Simulation summary

low-density a-InGaZnO4 (ρ = 5.24 g/cm³), Zn atom (with a share of the trapped electrons; neighbours O at 1.95, 1.97 and 1.99 Å; nearest metal Ga at 2.44 Å; 1.52 Å from the defect) at an O vacancy (charge 0; the missing O was bonded to 2 Ga and 1 Zn; nearest metals Zn at 1.5 Å, Ga at 1.5 Å, Ga at 2.6 Å, In at 3.3 Å and In at 3.8 Å)
functional: r²SCAN
remark: such values missed their lab check; a learned potential made the glass; includes a lasting rearrangement of the glass
⁶⁷Zn NQCC (C_Q): 6.6 MHz
asymmetry ηQ of the quadrupole coupling tensor: 0.39